At the LAK on r2SCAN geometries level, a Zn atom (bonded to 4 O; 3.99 Å from the defect) at an O vacancy holding two H (charge +2; as one H on metal and a hydroxyl; the missing O was bonded to 2 In and 1 Zn; nearest metals Zn at 1.9 Å, In at 2.0 Å, In at 2.0 Å, In at 3.2 Å and Zn at 3.9 Å) in a-InZnO (In:Zn = 1:2) (remark: such values missed their lab check; a learned potential made the glass) shows a quadrupole coupling C_Q of ⁶⁷Zn of 21.0 MHz.